crystal	symmetry	case	method	remark	result
reaction Zr(N(CH3)2)3(Cp)* + H* → Zr(N(CH3)2)2(Cp)* + HN(CH3)2* on Al-terminated D023-ZrAl3(110)	-	-	RPBE//rev-vdW-DF2	the saddle is only one stage's, and another may be higher; DFT didn't follow the whole path	activation barrier with respect to the separately adsorbed reactants 1.31 eV
HfO₂(1̄11) (monoclinic, clean surface)	-	N atom (bonded to 2 C and Si) of intact adsorbed SiH(NMe2)3, coverage 0.76 per nm²	PBEsol ΔSCF on r²SCAN+rVV10 geometries	not checked against measurements	N 1s CLS (ref.: N bonded to 2 C and Si in SiH(NMe2)3 gas) -0.36 eV
oxidation of the Si-Si bond in the silicon cluster model Si(OH)₃-Si(SiH₃)₃ by H₂O₂ in aqueous solution	-	3 further explicit waters, etchant at 1 mol/L, multistep oxidation	LC-ωPBE-D3(BJ)/SMD//B3LYP-D4	this method missed its lab check; the change with temperature is unreliable	log10 of the per-bond transition state theory rate in s⁻¹ at 80 °C in 1 M etchant -5.8
interstitial H in amorphous In2O3 (in cells of 150 atoms)	-	mean over samples	r²SCAN + transition-state theory	a learned potential made the glass; the activation energy is too high, to judge by measurements on In-Ga-Zn oxides	Arrhenius E_a of defect diffusivity D, charge +1, 100–400 °C 1.25 eV
interfacial diffusion of Ni at the Rh(111)/β-Si₃N₄(0001) coincidence interface	-	matched at 25:3 surface cells, rotated by 30°, Si3N4 strained by 2% and 2%	RPBE	the same calculation in r2SCAN missed its lab check; an idealized interface	migration energy of the Ni–vacancy pair on Rh sites along [1̄01] 1.80 eV; migration energy of the Ni–vacancy pair on Rh sites along [12̄1] 1.80 eV; barrier to nickel migration by an interstitial or interstitialcy mechanism along [1̄01] 1.84 eV; barrier to nickel migration by an interstitial or interstitialcy mechanism along [12̄1] 1.84 eV
GaN(0001), with three F for every four top Ga atoms	-	etch step *GaF + *N + HF(g) + H2O(g) → *GaF-F + *N-H + H2O(g), where F is shared with Ga (HF splitting its H-F bond over GaF and N, with H2O as the proton's relay), at a site where one N atom starts bonded to Ga at 1.95, Ga at 1.97, Ga at 1.98, Ga at 1.99 Å, 1.05 nm² cell	r²SCAN+rVV10	not checked against measurements; other bonds change too; the polar slab has an unscreened field; the product isn't quite the equation's	reaction energy from the separated reactants to the adsorbed products, before desorption -2.35 eV
the aqueous cleavage of the Si-N bond of Si(OH)3-NHSiH3 (a cluster model of silicon nitride) by HF2⁻	-	no further explicit waters, etchant at 1 mol/L, associative path	DLPNO-CCSD(T)/CBS//B3LYP-D4 plus ωB97M-V/SMD solvation	this method missed its lab check; the change with temperature is unreliable; with so few waters the barrier may be far off; ωB97M-V's Si-N barriers are far below those from measured etch rates	log10 of the per-bond transition state theory rate in s⁻¹ at 80 °C in 1 M etchant 6.0
amorphous In-Ga-Zn-O (In:Ga:Zn = 4:1:1)	-	Ga atom (bonded to 4 O; to 5 O without the defect; 2.64 Å from the defect) at interstitial H (charge +1; as a hydroxyl; nearest metals Ga at 2.3 Å, Ga at 2.6 Å, In at 2.7 Å, Zn at 3.2 Å and In at 3.2 Å)	r2SCAN	not checked against measurements; a learned potential made the glass; without the cell's charged background, about 0.2 eV higher per unit of positive charge; with the core hole its sign may differ	initial-state Ga 1s binding energy relative to the average for gallium in the defect-free film -0.28 eV; initial-state Ga 1s core-level shift (CLS) from the same atom's binding energy in the pristine structure 0.00 eV
CH₃CCH on the (001) face of Al/Cu-terminated η2-CuAl in the b < c < a setting	-	-	rev-vdW-DF2	this method missed its lab check on binding energies	harmonic ΔG_ads at 200 °C, 10 Pa -0.67 eV; harmonic ΔG_ads at 300 °C, 10 Pa -0.41 eV; harmonic ΔG_ads at 400 °C, 10 Pa -0.15 eV
bare (111)-oriented aluminum surface	-	ordered monolayer of the thiol C12H23F3S (R-SH → RS* + ½ H2, R = 12,12,12-trifluorododecyl), 3.63 molecules per nm², 1 per cell	BEEF-vdW on rev-vdW-DF2 geometries	not checked against measurements; a thicker slab binds a little more weakly	reaction energy per molecule relative to the uncoated surface and gas-phase molecules (negative = favorable) -1.99 eV
a single Ir adatom on Pt(111)	-	-	transition-state theory on RPBE with r²SCAN+rVV10's prefactor	the same calculation in r2SCAN+rVV10 missed its lab check on barriers	surface-diffusion hop rate per path, lowest-barrier direction, 25 °C 2.4e+06 s⁻¹; surface-diffusion hop rate per path, lowest-barrier direction, 100 °C 4e+07 s⁻¹; surface-diffusion hop rate per path, lowest-barrier direction, 250 °C 1e+09 s⁻¹; surface-diffusion hop rate per path, lowest-barrier direction, 400 °C 6e+09 s⁻¹
N in place of O at the 180° domain wall on (010) in polar orthorhombic (Pca21) ZrO2	-	with the tetragonal pattern kept and the polar layers in register, charge -1, defect at (0.25, 0.25, 0.25) of the non-polar parent's cell, 4-fold O site, one defect per 54 Å² of wall, wall moving with oxygen staying in its cation tetrahedron	r²SCAN on r²SCAN+rVV10 geometries	not checked against measurements	clean-wall barrier for an equal wall area 0.056 eV
amorphous In-Ga-Zn-O (In:Ga:Zn = 3:2:1)	-	Ga atom (neighbours O at 1.80, 1.85, 1.87 and 1.93 Å; nearest metal In at 3.11 Å; 2.45 Å from the defect) at interstitial H (charge +1; as a hydroxyl; nearest metals Ga at 2.4 Å, Zn at 2.7 Å, In at 2.7 Å, Ga at 2.8 Å and In at 3.2 Å)	LAK ΔSCF on r²SCAN geometries	not checked against measurements; a learned potential made the glass; without the cell's charged background, about 0.2 eV higher per unit of positive charge	Ga 2p core-level shift (CLS) from the mean Ga binding energy in the pristine film 0.43 eV
bare Ir(111)	-	band of the bend of IrH bonded to 9 Ir (the higher in wavenumber of 2 such; one mode per cell) at the reacting site after the step Pt(MeCp)Me3 → C9H15Pt* + H* (Pt(MeCp)Me3 dissociates at a C-H bond of the ring's methyl), 1.0 nm² cell	r²SCAN+rVV10	such values missed their lab check in r2SCAN+rVV10; the product may have lower forms	band position (harmonic approximation) 486 cm⁻¹; harmonic frequency ω of the deuterated analog (D for H) 345 cm⁻¹
MgZnO2	Pmc21	Gd on Mg's site, an ordered alloy	DD-RSH-CAM	-	r_min(Gd–O), charge state q = +1 2.15 angstrom; Gd displacement from the ideal lattice site, charge state +1 0.08 angstrom
hydroxylated α-Al₂O₃(0001), with 15.3 bridging OH per nm²	-	reaction O-H* + In(acac)3 → O-In(acac)2* + Hacac (first ligand exchange), 1.37 nm² cell	r²SCAN+rVV10	crowded by its periodic images	ZPE correction to the activation energy relative to the adsorbed state -0.04 eV; zero-point correction to E_TS − E(separated reactants) -0.05 eV
RuAl	Pm3̄m	vacancy-mediated Y diffusion, on Ru's site, paired with a vacancy of Ru	RPBE on r²SCAN geometries	the same calculation in r2SCAN missed its lab check; an upper bound	Q at fixed vacancy concentration 1.81 eV
amorphous oxide of In and Zn in the atomic ratio 5:1	-	O atom (bonded to 2 In and 1 Zn; 3.59 Å from the defect) at an O vacancy holding two H (charge +2; as one H on metal and a hydroxyl; the missing O was bonded to 3 In; nearest metals In at 2.0 Å, In at 2.3 Å, In at 2.7 Å, Zn at 2.8 Å and In at 3.5 Å)	HSE06 on r²SCAN geometries	such values missed their lab check; a learned potential made the glass	NQCC C_Q for ¹⁷O 3.89 MHz
Mo(110) with no preadsorbed species	-	band of the symmetric Mo-C stretch of C bonded to Co, three Mo and O (mixed with the skeletal bend at C bonded to Co, three Mo and O; one mode per cell) at the reacting site after the step CoCp(CO)2 → Co(C5H5)(CO)* + CO*, 1.1 nm² cell	rev-vdW-DF2	the product may have lower forms	mean length of the bonds involved in the stretch 2.194 angstrom
Ru₂Si	Pnma	free-standing wire, 0.93 nm across and running along [010],, 21 atoms per repeat, as Ru14Si7, 300 K, current along the wire	PBEsol on rescaled r²SCAN geometries	not checked against measurements; functionals differ widely on its moments	ballistic Landauer conductance 3.46 G₀; ballistic electrical conductance divided by cross-section area 0.396 ×10¹⁵ S/m²; Sharvin conductance per unit area relative to the bulk value 0.528; σ/σ_bulk (same constant τ) 0.309; G↑/(G↑ + G↓) in the ballistic limit (↑ = majority spin) 59 %
amorphous SiO2 with 4.1 F per nm²	-	etch step (*O)3SiF + HF(g) + H2O(g) → (*O)2SiF2 + *OH + H2O(g) (HF breaking the Si-O back bond, with H2O as the proton's relay), at the Si that starts bonded to F at 1.56, O at 1.61, O at 1.62 and O at 1.64 Å, whose 1.64 Å bond breaks, 1.45 nm² cell	r²SCAN+rVV10	one patch of a glass that a learned potential made; one site of one small amorphous model; the surface is metastable, as it has a lower form	zero-point energy correction to the barrier relative to the adsorbed reactant -0.03 eV; zero-point energy difference, transition state minus isolated reactants 0.14 eV; ZPVE correction to ΔE_coads of the two molecules in the pre-reaction state 0.17 eV; zero-point contribution to ΔE_rxn from separated reactants to separated products 0.08 eV
Si dangling bond (backed by two O and one Si) with added O near the interface of SiO2 on Si(001) (model 2)	-	0.9 Å into the amorphous SiO2 from interface 1	r2SCAN	one site in one model; the defect moves or rebonds away from this site; the site was built around H, so may be tight; a lower structure may be missing; the passivant also bonds to other atoms; not checked against measurements	energy required to remove the O atom to a free neutral atom at fixed defect charge +1 5.63 eV; binding energy E_b with respect to a free O atom (E_F at the Si VBM, E_b > 0 if bound) 5.63 eV; energy required to remove O as a free atom with E_F at the center of the Si bandgap 5.78 eV; binding energy relative to an isolated O atom with the Fermi level at the Si conduction band minimum (positive = bound) 6.21 eV
ferroelectric Pca2_1 Hf₀.₅Zr₀.₅O₂(001) film sandwiched between Ti-terminated TiN(111) electrodes under short-circuit conditions	-	8 cation planes thick, ordered alloy, rock-salt TiN strained to fit the film, abrupt single-domain model, polarization counted from cubic fluorite, with 1/6 O added for each outermost cation at its top interface, at the bottom electrode	PBEsol on r²SCAN+rVV10 geometries	the same calculation in r2SCAN+rVV10 missed its lab check; sensitive to spin; includes any change in the interface's bonding	electron barrier change ΔΦ_n upon polarization switching (away from the electrode minus toward it) 0.47 eV
gas-phase oxidative addition Rh(EtCp)(CO) + SiH2Cl2 → Rh(SiH2Cl)(EtCp)Cl(CO)	-	-	PBE0-D3(BJ)//ωB97X-D3(BJ)	the same calculation in ωB97M-V missed its lab check on transition metals' reaction enthalpies	ΔH_rxn at 298 K -157.4 kJ/mol
AlSb (F-43m) with C on 6.25% of the Sb sites (1.1×10²¹ cm⁻³)	-	periodic array of neutral dopants, at the undoped r2SCAN+rVV10 lattice, no spin-orbit coupling	r2SCAN	not checked against measurements	E_c(L) − E_CBM in the undoped host 0.229 eV; conduction band energy at the Γ point with respect to the CBM in the pristine host 0.626 eV
amorphous oxide of In and Zn in the atomic ratio 2:1	-	O atom (neighbours Zn at 1.97 Å (which has 4 O), Zn at 1.97 Å (4 O), In at 2.17 Å (6 O), In at 2.30 Å (6 O)), defect-free, quenched sample 2, 1 eV broadening, energy scale calibrated to ZnO's measured peak	r²SCAN with a full core hole	not checked against measurements; a learned potential made the glass	absolute height of the 1st of 3 peaks in the oxygen K-edge absorption spectrum 1.34 Mb; absolute height of the 2nd of 3 peaks in the oxygen K-edge absorption spectrum 0.69 Mb; O K-edge absorption cross section at the 3rd of 3 peaks 0.42 Mb
P6₃mc phase of GaN with 1.39% of its gallium atoms replaced by hafnium (6.1×10²⁰ cm⁻³)	-	periodic array of neutral dopants, at the undoped r2SCAN lattice, no spin-orbit coupling	LAK on r²SCAN geometries	the same calculation in HSE06 missed its lab check	electron optical mass parallel to c for the rigid-band host at equal carrier concentration 0.346 mₑ; m*_opt ⊥ c (undoped host, rigid bands, same n) 0.388 mₑ
Si	-	Pt-F pair (Pt_Si–Fᵢ), net spin 0 μB at charge +1 and 1 μB at charge 0, in a metastable form at charge +1	DD-r²SCAN + one-dimensional multiphonon theory with HSE06 coupling	from an extrapolated curve; other routes probably dominate; such values missed their lab check badly, and real capture can be far faster	direct MPE electron capture cross section at 300 K (initial charge +1) 1.7e-21 cm²
hexagonal La2O3	P-3m1	vanadium (V, which isn't a vacancy) on La's site, net spin 1 μB at charge +1 and 2 μB at charge 0	HSE06	the host also self-traps holes; such barriers missed their lab check, and real ones can be far lower	Marcus barrier for hole capture in charge state 0 0.46 eV
a Si dangling bond (backed by two Si and one Ge) near the interface of HfO2/SiO2 on Si0.75Ge0.25(001) strained to Si	-	0.4 Å into the Si0.75Ge0.25 from interface 1, the upper (001) face of Si0.75Ge0.25 against SiO2, total charge 0, reaction: Si-H + HF → Si-F + H2	HISS + transition-state theory with a kT/h prefactor	one path at one site in one model; not checked against measurements	log10 of the backward rate constant in s⁻¹, including ZPE correction, at 125 °C -20.7; log10 of the backward rate constant in s⁻¹, including ZPE correction, at 400 °C -6.8
TS1 in water for HF breaking the Si-O linkage of Si(CH₃)(OH)₂-OSiH₃ (cluster model for a low-k organosilicate dielectric)	-	2 further explicit waters, etchant at 1 mol/L, associative path; at this point: Si-F forms and 2 H transfers	B3LYP-D4/C-PCM	-	Si-O bond distance (bond to the leaving group) 1.742 angstrom; magnitude of the unstable-mode frequency 470 cm⁻¹; incipient Si–F bond length 1.871 angstrom; attack angle relative to the bond to the leaving group 173 deg
GaN(11̄00) with an overlayer of SiO₂	-	Si atom (bonded to 2 O at 1.61 to 1.68 Å, 1 N at 1.80 Å and 1 Si at 2.48 Å; 1.4 Å from the defect's centre; 0.8 Å into the amorphous SiO2 from the interface) at an O vacancy (charge 0; 1.4 Å into the amorphous SiO2 from the interface) in a stack	PBEsol ΔSCF on HSE06 geometries	atoms' shifts narrowly missed their lab check; one small model of the interface; the frozen core made Si's shifts 12% too large in test molecules	defect-induced shift in the Si 2p binding energy of the same atom -0.57 eV; initial-state term of ΔE_B(Si 2p) relative to the same atom in the defect-free model -0.01 eV; final-state (screening) contribution to the Si 2p binding energy shift relative to the same atom in the defect-free structure -0.56 eV